First-principles data

hydroxylated α-cristobalite SiO₂(101) (single silanols, 4.9 OH/nm²), C atom (in C6H16O4V; bonded to 3 H and C; one of 4 alike) of the adsorbed product of the step O-VO(OiPr)2* + H2O → O-V(OH)2(OiPr)2* (earlier: VO(OiPr)3 binds at O-H and loses OiPr as iPrOH), coverage 0.61 per nm² / r2SCAN+rVV10 (remark: the product may have lower forms) / d_C-H: 1.09 Å / C–C bond length: 1.51 Å / height above the topmost non-hydrogen atom of the adsorbate-free surface: 1.3 Å